Simulation summary

When H at an interstitial site (H_i) in tetragonal ZrCu4Al8 (I4/mmm, tetragonal) is calculated with DFT-r2SCAN, the binding energy of one added H atom is -0.77 eV, the volume that one added H atom takes up is 2.9 Å³ and the change of the cell's net moment with one H atom added is 0.00 μB.

We ran DFT-r2SCAN on interstitial H in PaCo3 (Pm-3m) and found that its binding energy of one added H atom is 0.08 eV, its volume that one added H atom takes up is 1.0 Å³ and its change of the cell's net moment with one H atom added is -0.73 μB.